{"formula": "Ge(100)(2×1) with two I atoms per dimer (one on each Ge)", "case": "etch step (*Ge)2(*GeI)GeI + HCl(g) → (*Ge)2GeICl + *GeHI (HCl breaking the Ge-Ge dimer bond), 1.28 nm² surface cell", "xc": "HSE06-D3(BJ)//r2SCAN+rVV10", "remark": "r2SCAN+rVV10 missed its lab check on barriers", "intrinsic activation barrier (referenced to the adsorbed reactants) [eV]": 2.32, "barrier height relative to the separated reactants [eV]": 2.08, "back-reaction barrier [eV]": 1.11}
{"formula": "non-crystalline SiO2 bearing 4.1 surface OH groups per nm²", "case": "reaction O-H* + SiMe4 → O-SiMe3* + CH4 (first ligand exchange), 1.45 nm² supercell", "xc": "HSE06-D3(BJ)//r2SCAN+rVV10 with a CCSD(T) cluster correction", "remark": "r2SCAN+rVV10 missed its lab check on barriers; one patch of a glass that a learned potential made; the reference surface relaxed to a lower form", "Ea as the largest rise from a minimum to a saddle point [eV]": 1.79, "ETS relative to the separated reactants [eV]": 1.10, "Eb,rev (largest rise from a minimum to a transition state) [eV]": 2.96, "overall ΔE‡ including the desorption step (greatest rise from any state to any that follows it) [eV]": 1.79}